{"compound": "C49 TiSi2", "space_group": "Cmcm", "method": "optB88-vdW", "density of states within about 0.4 eV of the Fermi level [states/eV per atom]": 0.288}
{"compound": "silver tin diselenide", "space_group": "R-3m, #166", "method": "DFT-PBE", "density of states within about 0.4 eV of the Fermi level [states/eV per atom]": 0.283}
{"compound": "rock-salt ZrN", "space_group": "Fm-3m", "system": "neutral H interstitial, 32-atom cell", "method": "DFT-PBE", "density of states within about 0.4 eV of the Fermi level [states/eV per atom]": 0.315}
{"compound": "MoW₂N₃", "space_group": "R32, #155", "system": "neutral B in an interstitial position, 24 atoms per supercell", "method": "DFT-PBE", "density of states within about 0.4 eV of the Fermi level [states/eV per atom]": 0.430}
{"compound": "W₄TiHf", "space_group": "F-43m, #216", "system": "Nb substitutional on W, 25% Nb substitution", "method": "revPBE", "density of states within about 0.4 eV of the Fermi level [states/eV per atom]": 0.651}
{"compound": "TiHfBN", "space_group": "R3m, #160", "method": "rSCAN", "density of states within about 0.4 eV of the Fermi level [states/eV per atom]": 0.225}
{"compound": "MoSi", "space_group": "P2₁3, #198", "system": "Ga substitutional on Si, 6.25% Ga substitution", "method": "r²SCAN+rVV10", "remark": "doubtful: the average over energy may be far from the value at the Fermi level itself, and can even change the other way", "density of states within about 0.4 eV of the Fermi level [states/eV per atom]": 0.611}
{"compound": "ZrHfSe₂Te₂", "space_group": "P-3m1, #164", "system": "neutral vacant Se site, 24 atoms per supercell", "method": "optB88-vdW", "density of states within about 0.4 eV of the Fermi level [states/eV per atom]": 0.484}
{"compound": "ZrAs2", "space_group": "Pnma", "system": "neutral As vacancy (7-fold site), 24-atom cell", "method": "DFT (LDA)", "density of states within about 0.4 eV of the Fermi level [states/eV per atom]": 0.316}
{"compound": "Hf₅C₂N₃", "space_group": "C2/m, #12", "method": "rSCAN", "density of states within about 0.4 eV of the Fermi level [states/eV per atom]": 0.211}
{"compound": "MoGeSi", "space_group": "I4mm, #107", "system": "neutral O in an interstitial position, 27 atoms per supercell", "method": "DFT-PBEsol", "density of states within about 0.4 eV of the Fermi level [states/eV per atom]": 0.179}
{"compound": "In5Ga2Sb7", "space_group": "R3m", "system": "Te substituting for Sb (site 6 of 7), 14.3% Te", "method": "DFT-PBEsol", "remark": "doubtful", "density of states within about 0.4 eV of the Fermi level [states/eV per atom]": 0.212}